DFT results

compound & symmetry & case & functional & Δr(Ag) from the lattice site, q = +1 [Å] \\
\hline
beta-Si3N4 & P63/m & Ag on Si's site & DD-RSH-CAM & 0.09 \\